compound  symmetry  functional  result
MnS$_{4}$SiTl$_{2}$  No. 15  r2SCAN+rVV10  mean Bader charge (Tl) 0.64 e; mean Bader charge (Mn) 1.19 e; mean Bader charge (Si) 2.68 e; mean Bader charge (S) -1.29 e
CoCuNi$_{2}$  No. 123  DFT (r2SCAN)  mean Bader charge (Co) 0.17 e; mean Bader charge (Ni) -0.09 e; mean Bader charge (Cu) 0.01 e